Calculated properties

According to r²SCAN, orthorhombic RhRuV6 (Cmmm) has a states at the Fermi level of 0.75 per eV per atom.

At the r²SCAN level, orthorhombic Rh3TiSc2 (Cmmm) shows a states at the Fermi level of 0.73 per eV per atom.